Computed values

When the band of the bend of OH bonded to Si (mixed with the Si-O stretch of OH bonded to Si; motion of the slab's own bonds; one mode per cell) at the reacting site before the step O-H* + Ru(EtCp)(dmpd) → O-Ru(dmpd)* + EtCpH (dmpd = 2,4-dimethylpentadienyl) on Q³ α-cristobalite SiO2(101) surface (4.9 SiOH nm⁻²) (cell area 1.6 nm²) is calculated with PBEsol (remark: such values missed their lab check in r2SCAN+rVV10), the harmonic normal-mode frequency is 991 cm-1.
When an In atom (bonded to 5 O and 1 H; to 6 O without the defect; 1.84 Å from the defect) at an O vacancy with one H 4.2 Å away (charge -1; as H on metal; the missing O was bonded to 1 In and 2 Ga; the metals nearest to the vacant site are Zn at 1.7 Å, In at 1.8 Å, In at 2.3 Å, In at 2.4 Å and Ga at 3.5 Å) in amorphous phase of In-Ga-Zn-O with 4:1:1 cation stoichiometry is calculated with r²SCAN (remark: not checked against measurements; a learned potential made the glass; metals trap two of the electrons, and in HSE06 such forms are almost never as stable as charge +1; without the cell's charged background, about 0.2 eV higher per unit of positive charge; with the core hole its sign may differ), the initial-state ΔBE(In 1s) vs. the In mean in the defect-free film is 0.14 eV and the initial-state chemical shift of the In 1s XPS binding energy from the same atom's defect-free value is -0.04 eV.
We ran DD-PBE0 on HSE06 geometries on a substitutional aluminum impurity at the silicon site paired with a carbon-on-silicon antisite (Al_Si–C_Si) in 4H-silicon carbide (4H polytype, charge 0, spin 1/2, on the quasi-cubic site of Si and the quasi-cubic site of Si, about C1 symmetry, nucleus: Al with 4 C at 1.95 to 2.16 Å, part of the defect, 2.16 Å from the atom with the most spin) and found that its ²⁷Al quadrupolar coupling constant is 13.4 MHz and its Voronoi atomic spin population ρ is 0.043 electrons.
When a surface N atom (bonded to 2 H and Si, and to In of the adsorbate; donating 2 H bonds to N; 0.1 Å above the adsorbate-free surface's top heavy atom) beside intact adsorbed InMe3 on Si3N4(10-10) (β phase, NH2: 4.5 nm⁻², NH: 4.5 nm⁻²) (adsorbate coverage of 0.76 per nm²) is calculated with HSE06 ΔSCF on r²SCAN+rVV10 geometries (remark: its lab check passed, but had no case like this), the N 1s binding energy (referenced to the vacuum level of the adsorbate-free surface, calibrated to one measured line) is 402.45 eV and the N 1s relative binding energy (substrate line set to zero) is 1.05 eV.
When N on O's site next to S on O's site in wurtzite ZnO (space group P63mc) (charge 0, spin 1/2, about Cs symmetry, nucleus: O with 4 Zn at 1.97 to 1.99 Å, 3.13 Å from the atom with the most spin, mean of 2 alike) is calculated with HSE06, the p-orbital spin population in the atom's PAW sphere is 0.025 electrons.
When CH3CH(CH3)OH* → CH3CH(CH2)OH* + H* on Ru(0001) precovered with 4.9 C2H5/nm² (surface cell area 1.02 nm²) is calculated with harmonic transition-state theory on RPBE//rev-vdW-DF2 (remark: the layer has a lower arrangement that the search missed; the search may have missed a lower arrangement of the layer; any barrier to entering the layer is left out; may be too fast, as any rise to the separated fragments isn't counted), the log₁₀ of the reaction probability per gas-surface collision at 300 °C, without blocking by the layer is -21.7.
We ran r²SCAN on HSE06 geometries on a substitutional fluorine impurity at the oxygen site paired with a substitutional scandium impurity at the hafnium site (F_O–Sc_Hf) in polar orthorhombic hafnia (space group Pca21) (charge -1, spin 1/2, on the O site with 3 Hf at a mean 2.10 Å, about C1 symmetry, nucleus: F with 1 Sc at 2.14 Å and 2 Hf at 2.18 to 2.32 Å, part of the defect, 2.32 Å from the atom with the most spin) (remark: this charge is never the stable one; the electron may be partly the host's own; in a test radical the isotropic part was over 25% off the all-electron value) and found that its Fermi contact hyperfine constant for ¹⁹F is 271 MHz and its anisotropic ¹⁹F hyperfine constant b (A∥ = a + 2b) is 36.0 MHz.
When the reaction Ga-O + CH3OH → Ga-OCH3 + H-O of one molecule with one Ga-O bond in amorphous-phase InGaZnO4 (lowest identified by screening such bonds) is calculated with r²SCAN on r²SCAN+rVV10 geometries (remark: barely checked against measurements; a learned potential made the glass; probably about 0.2 eV too low, to judge by coupled cluster on molecules; the search is unsure in glasses with a metal; the molecule may have easier ways to react), the energy of the activated complex relative to the free gas and the bare glass is 1.12 eV.
When an O atom (bonded to 3 Ga; 2.66 Å from the defect) at interstitial H (charge -1; as a hydroxyl; nearest metals Ga at 2.4 Å, Zn at 2.4 Å, Ga at 2.5 Å, Ga at 2.5 Å and In at 2.8 Å) in amorphous phase of In-Ga-Zn-O with 1:4:1 cation stoichiometry is calculated with HSE06 on r²SCAN geometries (remark: such values missed their lab check; a learned potential made the glass; metals trap two of the electrons, and in HSE06 such forms are almost never as stable as charge +1), the C_Q(¹⁷O) is 6.24 MHz.
When NH2 adsorbed on bare diamond(100), with symmetric dimers (2×1) (coverage 0.99 per nm², intact) is calculated with ωB97M-V//r²SCAN+rVV10 (remark: the same calculation in r2SCAN+rVV10 missed its lab check), the adsorption energy, defined as E(adsorbate/surface) − E(surface) − E(free adsorbate) is -3.73 eV.
We ran PBEsol on Ru at the Σ5(001) twist GB in fcc Rh (1.38 solute atoms/nm²) (remark: the same calculation in r2SCAN missed its lab check) and found that its strongest-binding-site segregation energy, relative to the most stable site in bulk Rh (negative if bound) is -0.07 eV.
When Ga vacancy (V_Ga) near the heterojunction of pseudomorphic Al0.5Ga0.5N with GaN(0001) (depth 4.2 Å in GaN, interface 2 = N-polar (000-1) GaN meeting Al0.5Ga0.5N, 4 N nearest neighbours) is calculated with r²SCAN (remark: one site in one model; one charge is only metastable; the defect moves or rebonds away from this site; a broken-symmetry spin state; the same calculation in HSE06 missed its lab check), the Et − Ev (+2/+1), GaN is -0.06 eV.
We ran TASK on r²SCAN geometries on Si3Ge (P-4m2) with a substitutional Bi concentration of 3.8×10²⁰/cm³ (3.12% of Ge lattice sites) (ordered alloy, neutral dopants in a periodic supercell, undoped r2SCAN lattice parameters, without SOC) (remark: not checked against measurements; the sampled k-points may miss some valleys) and found that its EF − EC (undoped host with the same number of electrons in jellium) is 0.350 eV.
We ran r²SCAN+rVV10 on rescaled PBEsol geometries on cleavage along a (0001) plane doped with Pt at Co sites in Co (cobalt) (space group P63/mmc) (Pt areal density 4.78 nm⁻², i.e. 1 per 4 in-plane primitive cells, uncharged cell, interlayer spacing 1.98 Å at the cut) (remark: not checked against measurements) and found that its ideal work of separation to form two relaxed surfaces is 4.65 J/m2.
We ran HSE06 on r²SCAN geometries on a Ga atom (bonded to 4 O; 2.52 Å from the defect) at an O vacancy holding one H (charge +1; as H on metal; the missing O was bonded to 2 Ga and 1 Zn; nearest metals Ga at 1.9 Å, Zn at 2.0 Å, Ga at 2.5 Å, Ga at 2.5 Å and Zn at 3.5 Å) in amorphous Ga-Zn-O with Ga:Zn = 2:1 (remark: such values missed their lab check; a learned potential made the glass; includes a lasting rearrangement of the glass) and found that its ⁷¹Ga QCC (C_Q) is 13.5 MHz.
We ran LAK with a full core hole on r²SCAN geometries on an O atom (of a hydroxyl; neighbours Zn at 2.03 Å (which has 5 O), Zn at 2.06 Å (4 O), In at 2.33 Å (6 O); H at 0.997 Å; 1.0 Å from the defect) at interstitial H (charge +1; as a hydroxyl; nearest metals Zn at 2.4 Å, In at 2.5 Å, Zn at 2.5 Å, In at 2.6 Å and Zn at 2.7 Å) in amorphous In-Ga-Zn oxide (In:Ga:Zn = 1:1:4) (1 eV broadening, energy scale calibrated to ZnO's measured peak) (remark: such values missed their lab check; a learned potential made the glass; includes a lasting rearrangement of the glass) and found that its O K-edge absorption threshold (taken at a cross-section of 0.25 Mb) is 533.44 eV, its normalized first moment of the O K-edge XAS spectrum over 528–548 eV is 539.33 eV and its oxygen K-shell absorption peak energy Ep (only peak) is 538.5 eV.
We ran r²SCAN+rVV10 with HSE06 band edges on S on Sb's site in GaAlSb2 (space group P-4m2) (an ordered alloy) (remark: this method missed its lab check) and found that its highest stable charge q is 1 e and its lowest thermodynamically stable charge state is 0.00 e.
When an O atom (neighbours Ga at 1.86 Å (which has 4 O), In at 2.24 Å (5 O), In at 2.26 Å (7 O), In at 2.32 Å (5 O)) in amorphous phase of In-Ga-Zn-O with 3:2:1 cation stoichiometry (quenched, defect-free, sample ID 6, 1 eV broadening applied, energy calibrant: measured ZnO peak) is calculated with r²SCAN with a full core hole (remark: not checked against measurements; a learned potential made the glass), the O K-edge absorption intensity at the top of peak 1 of 3 (as a cross section) is 1.06 Mb, the absolute height of the 2nd of 3 peaks in the oxygen K-edge absorption spectrum is 0.67 Mb and the σ_abs at the 3rd of 3 O K-edge peaks is 0.79 Mb.
We ran r²SCAN on Cu substitution for Si at the (111) TB in MnP-type NiSi (area per solute atom of 1.14 nm²) (remark: not checked against measurements; the cut leaves faces that lie above the crystal's plain ones) and found that its Rice-Wang change in cleavage work per impurity atom (negative when embrittling), impurity at its minimum-energy site on either cleaved surface is -0.63 eV, its ΔW_sep (solute at its lowest-energy fracture-surface site) is -0.09 J/m2 and its FS segregation energy of the solute from a substitutional site in bulk NiSi, minimum-energy site on either fracture surface (negative = bound) is -0.55 eV.
When interstitial B at the tetragonal WSi2(110)/Ti-terminated TiN(111) interface (0.71 nm² of interface per solute atom, surface cell ratio 4:9, relative rotation 0.2°, residual TiN strain 1.2% / 0.4%) is calculated with r²SCAN (remark: not checked against measurements; an idealized interface, with no sites tried inside the TiN; the conductor would break within itself first), the E_seg^FS, interstitial solute from bulk WSi2 to the TiN fracture surface (negative = bound) is -2.00 eV.
When aqueous OH⁻-induced Si–Si bond cleavage in SiF3–SiH2CH3, a cluster model for Si:C (plus 3 explicit H2O, etchant conc. 1 M, proceeding associatively) is calculated with ωB97M-V/SMD//B3LYP-D4 (remark: this method missed its lab check; the change with temperature is unreliable), the effective activation Gibbs energy at 80 °C (maximum rise above the lowest preceding minimum, reactants included) is 96.0 kJ/mol and the common logarithm of the transition-state theory (TST) rate per bond per second in 1 molar etchant at 80 °C is -1.3.
When C diffusion along the Σ13 (431)[-111] STGB in bcc Mo is calculated with r²SCAN (remark: this method missed its lab check), the energy barrier for interstitial carbon migration parallel to [-111] is 0.63 eV and the energy barrier for interstitial carbon migration parallel to [2-57] is 1.71 eV.
When a regular Zr-O bond near the interface of orthorhombic Hf0.5Zr0.5O2(100) on amorphous SiO2 (0.6 Å into the orthorhombic Hf0.5Zr0.5O2 from interface 1, total charge 0, reaction: Zr-O + H2 → Zr-H + H-O) is calculated with RPBE (remark: one path at one site in one model; not checked against measurements), the Ea,fwd is 1.70 eV, the backward barrier is 0.77 eV and the energy of the final state relative to the initial state is 0.93 eV.
We ran PBEsol on HSE06 geometries on Ga on Hf's site next to La on Hf's site in HfZrO4 (space group Pc) (polar orthorhombic phase, Hf and Zr in alternate (001) planes, charge -1, spin 1/2, about C1 symmetry) (remark: this charge is never the stable one) and found that its total gallium spin population is 0.00 electrons, its total hafnium spin population is -0.01 electrons, its total lanthanum spin population is 0.02 electrons, its total oxygen spin population is 0.99 electrons and its total zirconium spin population is 0.00 electrons.